Crystal	Space group	System	Method	Remark	Result
Cr4Cu2CN	Pmm2	-	DFT (LDA)	-	net magnetic moment 0.0 μB/atom
CsNaC2	Pbcm	neutral point defect H_i, periodic cell with 32 atoms	DFT-r2SCAN	-	net spin moment of the cell 1 μB; largest spin moment on one atom 0.068 μB
(111) Ra2Sn surface	Fm-3m	14.7 Å slab	DFT-PBEsol	-	density of states within about 0.2 eV of the Fermi level 0.511 states/eV per atom
SiO2	P21/c	point defect B_Si (site 3 of 4), sublattice concentration 1/16	DFT (LDA)	doubtful: it includes the strain energy of another functional's geometry	substitution energy 3.6 eV
Ge2As2Te5	P-3m1	Bi substituting for As, 1 in 8	DFT (LDA)	doubtful: it includes the strain energy of another functional's geometry	substitution energy -0.2 eV
(11-20) BaCdOS surface	P63mc	6.3 Å slab	r²SCAN+D3(BJ)	-	electron affinity 2.3 eV
CoAu8	I4/mmm	(100) surface, 4.3 Å film	PET-OMat-S (machine-learned potential)	not the ground state	surface energy 1.0 J/m2
(010) MgCd2O3 surface	Cc	10.4 Å slab	HISS	-	theoretical smallest direct gap 3.185 eV
TiNiSi-type TiPtGe	-	-	DFT-PBEsol	without LO-TO splitting	highest zone-center phonon frequency 305 cm-1
Cu2HgSnS4	I-42m	-	r²SCAN+SOC	-	theoretical gap between filled and empty levels 0.000 eV
(100) BaAu2SnSb surface	I-4m2	4.7 Å slab	DFT-r2SCAN	-	mean distance to the nearest neighbour 2.860 Å; distance between the film's outermost nuclei 2.659 Å; shortest distance between two atoms 2.728 Å
InGa4AlP6	Pmm2	neutral point defect Al_Ga (site 4 of 4), relative to the pure elements, supercell of 24 atoms	MS0	doubtful: it includes the strain energy of another functional's geometry	formation energy -0.7 eV
Pt3Sn2SeS9	Cm	two-dimensional crystal, layer number N = 1	rev-vdW-DF2	doubtful	electron affinity 5.0 eV
Pb3GeSe4	Pm	-	HLE17	-	hole mass (harmonic mean over directions) 0.577 m_e
HfSTe	P2/m	two-dimensional crystal, 4-layer-thick film	rVV10	-	cleavage energy 0.4 J/m2
Ca2LaNbO6	Pc	point defect Hf_Nb, sublattice concentration 1/4	EV93	-	net spin moment of the cell 1 μB; largest spin moment on one atom 0.118 μB